Simulation summary

Q: What does rev-vdW-DF2 give for ordered CsPbBr1.5Cl1.5 in R-3m (+2% biaxial strain in the (0001) plane)?
A: The energy relative to the unstrained cell is 2.222 meV/atom and the mean in-plane stress, positive in tension is 0.447 GPa.

Task: estimate the DFT-PBE result for PtNiSi2 in Pmc21 (-2.4% biaxial strain in the (100) plane, other dimensions held) (remark: doubtful).
Answer: energy relative to the unstrained cell 20.14 meV/atom

Q: What does PET-MAD-S 1.6 (machine-learned potential) give for HfGe3O8 in Cmmm (-3.6% biaxial strain in the (001) plane, other dimensions held)?
A: The energy relative to the unstrained cell is 45.45 meV/atom and the mean in-plane stress, positive in tension is -22.11 GPa.

Q: What does GFN1-xTB (tight binding) give for 2H-SiC in P63mc (+1.5% biaxial strain in the (10-10) plane, other dimensions held)?
A: The energy relative to the unstrained cell is 7.848 meV/atom and the mean in-plane stress, positive in tension is 7.200 GPa.

Task: estimate the PET-MAD-S 1.6 (machine-learned potential) result for TiHfCN in P4/mmm (+1% biaxial strain in the (001) plane).
Answer: energy relative to the unstrained cell 4.032 meV/atom and mean in-plane stress, positive in tension 5.719 GPa

Q: What does PBE+D3(BJ) give for gamma-indium monoselenide in R3m (+2% uniaxial strain along [11-20])?
A: The energy relative to the unstrained cell is 1.827 meV/atom and the uniaxial stress, positive in tension is 0.997 GPa.

Task: estimate the DFT-PBE result for GeSi2O6 in C2 (+1.6% biaxial strain in the (001) plane).
Answer: energy relative to the unstrained cell 1.272 meV/atom and mean in-plane stress, positive in tension 1.199 GPa

Task: estimate the PET-OMat-S+D3(BJ) (machine-learned potential) result for CdZnP2S6 in C2 (+2% biaxial strain in the (001) plane, other dimensions held).
Answer: energy relative to the unstrained cell 6.716 meV/atom and mean in-plane stress, positive in tension 2.486 GPa

Q: What does SevenNet-0 (machine-learned potential) give for ordered Ge0.25Si0.75 in Imm2 (+1.5% biaxial strain in the (010) plane)?
A: The energy relative to the unstrained cell is 4.391 meV/atom and the mean in-plane stress, positive in tension is 2.147 GPa.

Task: estimate the DFT (LDA) result for GeSi2 in I-4m2 (-1% biaxial strain in the (001) plane).
Answer: energy relative to the unstrained cell 2.168 meV/atom and mean in-plane stress, positive in tension -1.659 GPa

Q: What does GFN1-xTB (tight binding) give for Co3NiSi8 in Pmmm (+2% biaxial strain in the (001) plane)?
A: The energy relative to the unstrained cell is 6.892 meV/atom and the mean in-plane stress, positive in tension is 3.355 GPa.

Task: estimate the rev-vdW-DF2 result for HfPtS2Te2 in Pm (+1% biaxial strain in the (001) plane).
Answer: energy relative to the unstrained cell 0.905 meV/atom and mean in-plane stress, positive in tension 0.737 GPa

Task: estimate the PET-MAD-S 1.6 (machine-learned potential) result for ordered Al0.2Sc0.8N in I4/m (+0.75% uniaxial strain along [001]).
Answer: energy relative to the unstrained cell 0.597 meV/atom and uniaxial stress, positive in tension 2.453 GPa

Q: What does GFN1-xTB (tight binding) give for ordered Si0.5Ge0.5 in P-3m1 (+1.2% biaxial strain in the (0001) plane)?
A: The energy relative to the unstrained cell is 3.326 meV/atom and the mean in-plane stress, positive in tension is 1.887 GPa.

Q: What does PBE+D3(BJ) give for SnPt2S6 in P-3m1 (+2% biaxial strain in the (0001) plane)?
A: The energy relative to the unstrained cell is 9.150 meV/atom and the mean in-plane stress, positive in tension is 3.820 GPa.

Q: What does PET-MAD-S 1.6 (machine-learned potential) give for ordered Hf0.25Ti0.75O2 in Cm (+6.75% shear strain between [100] and [010])?
A: The energy relative to the unstrained cell is 5.847 meV/atom and the shear stress is 2.283 GPa.

Q: What does PET-OMat-S (machine-learned potential) give for niobium pentoxide in Pmm2 (+1.6% biaxial strain in the (010) plane, other dimensions held)?
A: The energy relative to the unstrained cell is 9.728 meV/atom and the mean in-plane stress, positive in tension is 7.080 GPa.

Q: What does rVV10 give for GeBi2Te4 in R3m (-3% biaxial strain in the (0001) plane)?
A: The energy relative to the unstrained cell is 12.66 meV/atom and the mean in-plane stress, positive in tension is -2.034 GPa.

Task: estimate the GFN1-xTB (tight binding) result for ordered Ge0.125Si0.875 in P-43m (+2% uniaxial strain along [111], other dimensions held).
Answer: energy relative to the unstrained cell 4.198 meV/atom and uniaxial stress, positive in tension 2.937 GPa

Task: estimate the PET-OMAD-S (machine-learned potential) result for InGaS3 in R3c (-0.8% biaxial strain in the (0001) plane).
Answer: energy relative to the unstrained cell 1.368 meV/atom and mean in-plane stress, positive in tension -1.395 GPa

Task: estimate the PET-MAD-S 1.6 (machine-learned potential) result for ordered Si0.5Ge0.25Sn0.25 in P-4m2 (-1% biaxial strain in the (110) plane).
Answer: energy relative to the unstrained cell 1.501 meV/atom and mean in-plane stress, positive in tension -1.026 GPa

Task: estimate the DFT-PBEsol result for silver indium tungstate in P2/c (-1.6% biaxial strain in the (001) plane).
Answer: energy relative to the unstrained cell 4.077 meV/atom and mean in-plane stress, positive in tension -2.864 GPa

Task: estimate the PBE+D3(BJ) result for ferroelectric cesium dihydrogen phosphate (-2.4% biaxial strain in the (001) plane, other dimensions held).
Answer: energy relative to the unstrained cell 4.024 meV/atom and mean in-plane stress, positive in tension -1.922 GPa

Q: What does PET-MAD-S 1.6 (machine-learned potential) give for Ru2NiAl3 in Pmmm (+1.5% uniaxial strain along [100])?
A: The energy relative to the unstrained cell is 2.012 meV/atom and the uniaxial stress, positive in tension is 3.340 GPa.